With MS2, we obtain for CsSnIClBr (Pmmm) (1 + 1 superlattice) an E_form of -1.29 eV per atom.

Calculations on HfCo2Si (P4/mmm) with DFT (LDA) yield a volume per atom of 12.2 Å³/atom.

Calculations on Ti2Cr2CN3 (Cmm2) (2 + 2 superlattice) with DFT (LDA) yield a net magnetic moment μ of 0.48 μ_B/atom.

With DFT (LDA), we obtain for a 2D slab of Al2SeS (remark: doubtful: it includes the strain energy of another functional's geometry) an E_form of -0.82 eV per atom.

With DFT-PBEsol, we obtain for LaScAl2O6 (P4/mmm) (2 + 2 superlattice) an E_form of -3.21 eV per atom.

Calculations on InGaSbAs (R3m) with DFT-PBEsol yield a volume per atom of 28.4 Å³/atom.

Calculations on a 2D slab of bismuth(III) sulfide with DFT (LDA) yield a CBM depth below vacuum of 5.60 eV.

With PBE+D3(BJ), we obtain for a sheet of HfSeTe an E_form of -0.95 eV per atom.

Calculations on a sheet of InSe (two layers, turned 180°, Se over In) with DFT (LDA) yield an E_vac − E_VBM of 5.74 eV.

With DFT-HSE06, we obtain for a 2D slab of molybdenum disulphide (two layers, parallel, S over S) a CBM depth below vacuum of 4.01 eV.

Calculations on Nb2AlC MAX phase with DFT-PBEsol (remark: doubtful: it includes the strain energy of another functional's geometry) yield an E_form of -0.59 eV per atom.

Calculations on a sheet of PtSe2 (two layers, turned 180°, Se over Se) with DFT-HSE06 yield a calculated bandgap of 1.45 eV.